Crystal & Symmetry & Theory & Strongest IR peak position [cm-1] & Maximum IR mode intensity [km/mol] & Total infrared absorption intensity [km/mol] & max. polar LO freq. [cm-1] \\
\hline
rhombohedral CaBi₂HfO₆ & R3 & r2SCAN meta-GGA & 280 & 1826 & 10178 & 660 \\
triclinic Rb₂Li₂SiO₄ & P1̄ & r2SCAN meta-GGA & 814 & 611 & 4049 & 996 \\
wurtz-stannite Cu₂FeSiS₄ & - & r²SCAN and HSE06 & 486 & 551 & 2063 & 530 \\
monoclinic Ca₂ZnBiAs & P2₁/m & r²SCAN+rVV10 and r²SCAN & 188 & 393 & 1549 & 287 \\